Calculated properties

## Bi₂RbBr₇ (P-1), (010) facet, film thickness 9.1 Å
HISS results
ionization energy: 7.8 eV